r2SCAN+rVV10 gives N,F-codoped tetragonal ZrO₂ (P42/nmc) with anion-site fractions of 1.56% N and 1.56% F (unstrained Zr₃₂O₆₂NF supercell) an effective coordination of F atoms of 3.3.